A surface Hf atom (bonded to 6 O, and to O of the adsorbate; 1.4 Å below the adsorbate-free surface's top heavy atom; one of 2 alike) beside reacted acetic acid (split into C2H3O2 (on Hf) and H (on O)) on clean monoclinic HfO2(-111) surface (surface coverage 0.76 nm⁻²) was studied in HSE06 ΔSCF on r²SCAN+rVV10 geometries (remark: its lab check passed, but had no case like this; its calibration, in a metal, may not carry over; other products may be lower; less sure for a transition metal in a compound), where its core-level Hf 4f7/2 binding energy (from the vacuum level of the adsorbate-free surface, calibrated to one measured line) equals 21.54 eV.